Formula; Space group; System; Functional; Result
FePt2; I41/amd; (001) surface, 5.7 Å film; LDA; "density of states within about 0.2 eV of the Fermi level 1.113 states/eV per atom; largest spin moment on one atom 3.258 μB"
Ti3B4 (titanium boride); Immm; (010) surface plane, 8.1-Å-thick slab; LDA; density of states within about 0.2 eV of the Fermi level 0.654 states/eV per atom
Hf2AsP; R-3m; -; HSE06; "density of states within about 0.2 eV of the Fermi level 0.335 states/eV per atom; mean Fermi velocity 6.769 10⁵ m/s"
IrGa2; P-62m; (10-10) surface, 12.3 Å film; r2SCAN; density of states within about 0.2 eV of the Fermi level 0.390 states/eV per atom
Hf3Te (hafnium telluride); I-4; (100) surface plane, 11.1-Å-thick slab; HSE06; density of states within about 0.2 eV of the Fermi level 0.590 states/eV per atom
(001) intermetallic SrCuSn2 surface; Cmcm; 4.5-Å-thick slab; r2SCAN; density of states within about 0.2 eV of the Fermi level 0.775 states/eV per atom
(110) intermetallic MnRhCoGa surface; F-43m; 4.1-Å-thick slab; HSE06; "density of states within about 0.2 eV of the Fermi level 0.404 states/eV per atom; spin polarisation near the Fermi level -28.78 %; largest spin moment on one atom 4.147 μB"
(100) intermetallic Ir3Pt surface; I4/mmm; 7.7-Å-thick slab; r²SCAN+SOC; density of states within about 0.2 eV of the Fermi level 1.312 states/eV per atom